O vacancy near the amorphous SiO<sub>2</sub>/amorphous InGaZnO<sub>4</sub> interface, 2.2 Å into the amorphous InGaZnO4 from interface 2, total charge 0, reaction: the O vacancy + H2 → 2 H on its cations
functional: HSE06
remark: one path at one site in one model; not checked against measurements
E<sub>a</sub> (forward): 0.91 eV

an N dangling bond (backed by two Si) near the interface of Si3N4 on the polar faces of GaN, 4.8 Å into the amorphous Si3N4 from interface 2, the N face, (000-1), of GaN against Si3N4, total charge 0, reaction: N• + H2 → N-H + H
functional: LC-ωPBE
remark: one path at one site in one model; not checked against measurements
E<sub>a</sub> (forward): 0.17 eV
barrier height for the reverse reaction: 0.77 eV
reaction energy (negative = exothermic): -0.59 eV

V_O defect in the interface region of Si<sub>4</sub>O<sub>5</sub>N<sub>2</sub> on Si(001), 0.8 Å into the amorphous Si4O5N2 from interface 1, total charge 0, reaction: among the atoms of Si-Si + H2, a step that breaks H-H and forms Si-H and Si-H
functional: r2SCAN+rVV10
remark: one path at one site in one model; a more direct path may be much lower; not checked against measurements
E<sub>a</sub> (forward): 0.70 eV
barrier height for the reverse reaction: 2.70 eV

O vacancy near the amorphous Al<sub>2</sub>O<sub>3</sub>/amorphous InGaZn<sub>4</sub>O<sub>7</sub> interface, 1.0 Å into the amorphous InGaZn4O7 from interface 1, total charge +1, reaction: H in the O vacancy → the vacancy + H on a nearby anion
functional: r2SCAN
remark: one path at one site in one model; not checked against measurements
E<sub>a</sub> (forward): 1.70 eV
barrier height for the reverse reaction: 1.45 eV
reaction energy (negative = exothermic): 0.25 eV

a Si dangling bond (backed by two Si and one Ge) near the interface of SiO2 on Si0.75Ge0.25(110) strained to Si, 0.8 Å into the Si0.75Ge0.25 from interface 2, total charge 0, reaction: Si• + H2 → Si-H + H
functional: HSE06
remark: one path at one site in one model; the released atom ends up bonded, not free; this method missed its lab check
E<sub>a</sub> (forward): 0.99 eV
barrier height for the reverse reaction: 0.35 eV
reaction energy (negative = exothermic): 0.64 eV

near-interface regular oxygen atom, a-Al<sub>2</sub>O<sub>3</sub> on a-In<sub>3</sub>GaZn<sub>2</sub>O<sub>8</sub>, 6.8 Å into the amorphous In3GaZn2O8 from interface 1, total charge +1, reaction: O-H → H on another O, sought towards the channel's middle
functional: HISS
remark: one path at one site in one model; the start is hardly a minimum; not checked against measurements
E<sub>a</sub> (forward): 0.03 eV

Ge dangling bond with two Ge and one O back bonds near the Ge(001)/HfO<sub>2</sub> interface, 0.4 Å into the Ge from interface 2, the lower (001) face of Ge against HfO2, total charge 0, reaction: Ge• + H2 → Ge-H + H
functional: r2SCAN
remark: one path at one site in one model; the released atom ends up bonded, not free; the start is hardly a minimum; more than one step, with one saddle converged; not checked against measurements
E<sub>a</sub> (forward): 0.02 eV

O vacancy near the amorphous HfO<sub>2</sub>/amorphous InGaZn<sub>4</sub>O<sub>7</sub> interface, 0.9 Å into the amorphous InGaZn4O7 from interface 2, total charge +2, reaction: H in the O vacancy + H on a nearby anion → the vacancy + H2
functional: HISS
remark: one path at one site in one model; the H2 is bound to the site; an end point may not be fully relaxed; more than one step, with one saddle converged; the path dips below its start; no saddle lies above both ends; not checked against measurements
E<sub>a</sub> (forward): 2.26 eV

Si dangling bond (backed by one Ge, one O and one Si) near the interface of HfO<sub>2</sub>/SiO<sub>2</sub> on Si<sub>0.75</sub>Ge<sub>0.25</sub>(001) strained to Si, 0.6 Å into the Si0.75Ge0.25 from interface 1, the upper (001) face of Si0.75Ge0.25 against SiO2, total charge 0, reaction: Si-F + H2O → Si-OH + HF
functional: HISS
remark: one path at one site in one model; the molecule starts bonded to another atom; more than one step, with one saddle converged; not checked against measurements
E<sub>a</sub> (forward): 3.43 eV

O vacancy near the amorphous HfO<sub>2</sub>/amorphous InGaZnO<sub>4</sub> interface, 0.5 Å into the amorphous InGaZnO4 from interface 2, total charge 0, reaction: the O vacancy + H2 → 2 H on its cations
functional: r2SCAN
remark: one path at one site in one model; the H2 is bound to the site; the start is hardly a minimum; the reactants have a lower arrangement; not checked against measurements
E<sub>a</sub> (forward): 0.02 eV
reaction energy (negative = exothermic): -0.60 eV

O vacancy near the amorphous Al<sub>2</sub>O<sub>3</sub>/amorphous InGa<sub>3</sub>Zn<sub>2</sub>O<sub>8</sub> interface, 1.1 Å into the amorphous InGa3Zn2O8 from interface 1, total charge +2, reaction: H in the O vacancy + H on a nearby anion → the vacancy + H2
functional: HISS
remark: one path at one site in one model; the reactants have a lower arrangement; not checked against measurements
E<sub>a</sub> (forward): 1.24 eV
reaction energy (negative = exothermic): 0.59 eV

near-interface Si dangling bond with three C back-bonds at Al<sub>2</sub>O<sub>3</sub>/4H-SiC(0001), 0.8 Å into the 4H-SiC from interface 1, the Si face, (0001), of 4H-SiC against Al2O3, total charge +1, reaction: Si-H + H on an anion → bare Si + H2
functional: HISS
remark: one path at one site in one model; the same calculation in HSE06 missed its lab check
E<sub>a</sub> (forward): 1.80 eV
barrier height for the reverse reaction: 0.09 eV
reaction energy (negative = exothermic): 1.71 eV

O vacancy near the amorphous ZrO<sub>2</sub>/amorphous SiO<sub>2</sub> interface, 0.3 Å into the amorphous ZrO2 from interface 1, total charge 0, reaction: the O vacancy + H2 → 2 H on its cations
functional: HSE06
remark: one path at one site in one model; the H2 is bound to the site; the reactants have a lower arrangement; not checked against measurements
E<sub>a</sub> (forward): 0.15 eV
reaction energy (negative = exothermic): -1.15 eV

O vacancy near the amorphous HfO<sub>2</sub>/amorphous In<sub>3</sub>GaZn<sub>2</sub>O<sub>8</sub> interface, 0.5 Å into the amorphous In3GaZn2O8 from interface 1, total charge 0, reaction: the O vacancy + H2 → 2 H on its cations
functional: HSE06
remark: one path at one site in one model; not checked against measurements
E<sub>a</sub> (forward): 1.01 eV
barrier height for the reverse reaction: 1.01 eV
reaction energy (negative = exothermic): 0.00 eV

In dangling-bond defect (two In–P back bonds, one In–O) in the interfacial region of Al<sub>2</sub>O<sub>3</sub> on In-terminated InP(001), 0.5 Å into the InP from interface 1, the upper cation-terminated (001) face of InP against Al2O3, total charge 0, reaction: In• + H2 → In-H + H
functional: r2SCAN+rVV10
remark: one path at one site in one model; the released atom ends up bonded, not free; not checked against measurements
E<sub>a</sub> (forward): 1.18 eV

regular Al-O bond near the interface of amorphous Al2O3 on β-Ga2O3(-201), 1.7 Å into the amorphous Al2O3 from interface 1, total charge 0, reaction: among the atoms of Al-O + H2, a step that breaks Al-O and forms Al-H
functional: r2SCAN+rVV10
remark: one path at one site in one model; a more direct path may be much lower; an end point may not be fully relaxed; the path dips below its start; not checked against measurements
E<sub>a</sub> (forward): 0.22 eV

O vacancy near the interface of La-doped HfO2/SiO2 on Si(001), 0.2 Å into the amorphous HfO2 from interface 2, the first interface of SiO2 with HfO2, total charge +1, reaction: H in the O vacancy → the vacancy + H on a nearby anion
functional: HISS
remark: one path at one site in one model; not checked against measurements
E<sub>a</sub> (forward): 1.94 eV
barrier height for the reverse reaction: 0.15 eV
reaction energy (negative = exothermic): 1.80 eV

threefold-coordinated Ge atom with one dangling bond and three Ge neighbours, near the interface between Al<sub>2</sub>O<sub>3</sub> and Ge(001), 0.7 Å into the Ge from interface 1, the upper (001) face of Ge against Al2O3, total charge 0, reaction: among the atoms of Ge• + HF, a step that breaks Ge-Ge and O-H and forms Ge-H and Ge-O
functional: r2SCAN
remark: one path at one site in one model; a more direct path may be much lower; not checked against measurements
E<sub>a</sub> (forward): 1.71 eV

interfacial Si dangling bond (C₃ back-bonds) at nitrided SiO<sub>2</sub> on polar 4H-SiC, 0.7 Å into the 4H-SiC from interface 1, the Si face, (0001), of 4H-SiC against nitrided SiO2, total charge 0, reaction: Si• + H2 → Si-H + H
functional: LC-ωPBE
remark: one path at one site in one model; the same calculation in HSE06 missed its lab check
E<sub>a</sub> (forward): 0.57 eV

regular Ga–O bond near the interface between amorphous InGaZnO<sub>4</sub> and amorphous Al<sub>2</sub>O<sub>3</sub> on top of it, 1.1 Å into the amorphous InGaZnO4 from interface 2, total charge 0, reaction: Ga-O + H2 → Ga-H + H-O
functional: RPBE
remark: one path at one site in one model; may include a change elsewhere in the stack; the bonds that change differ from those named; not checked against measurements
E<sub>a</sub> (forward): 0.68 eV
barrier height for the reverse reaction: 0.01 eV
reaction energy (negative = exothermic): 0.67 eV

regular Si-Si bond near the nitrided SiO<sub>2</sub>/Si(001) interface, 1.2 Å into the Si from interface 1, total charge 0, reaction: Si-Si + HCl → Si-Cl + H-Si
functional: r2SCAN
remark: one path at one site in one model; a route with other bond changes is lower; more than one step, with one saddle converged; not checked against measurements
E<sub>a</sub> (forward): 1.61 eV
barrier height for the reverse reaction: 1.61 eV

As(Ga)3 dangling-bond defect near the GaAs(110)/HfO<sub>2</sub> interface, 1.2 Å into the GaAs from interface 2, the lower (110) face of GaAs against HfO2, total charge 0, reaction: As• + H2 → As-H + H
functional: RPBE
remark: one path at one site in one model; the released atom ends up bonded, not free; not checked against measurements
E<sub>a</sub> (forward): 0.65 eV
barrier height for the reverse reaction: 0.56 eV
reaction energy (negative = exothermic): 0.10 eV

threefold-coordinated Ge atom with one dangling bond and three Ge neighbours, near the interface between GeO<sub>2</sub> and Ge(001), 0.9 Å into the Ge from interface 1, total charge 0, reaction: Ge-H + H2O → Ge-OH + H2
functional: HSE06
remark: one path at one site in one model; not checked against measurements
E<sub>a</sub> (forward): 1.78 eV

O vacancy near the amorphous HfO<sub>2</sub>/amorphous SiO<sub>2</sub> interface, 1.5 Å into the amorphous SiO2 from interface 1, total charge 0, reaction: the O vacancy + H2 → 2 H on its cations
functional: HSE06
remark: one path at one site in one model; the H2 is bound to the site; not checked against measurements
E<sub>a</sub> (forward): 0.15 eV
barrier height for the reverse reaction: 0.81 eV
reaction energy (negative = exothermic): -0.66 eV